At the r²SCAN+U level, rhombohedral CaFeTi(PO4)3 (R3c) (at 300 K) shows a frequency below which phonons contribute 50% of κ_L of 69 cm-1 and a frequency below which phonons contribute 90% of κ_L of 239 cm-1.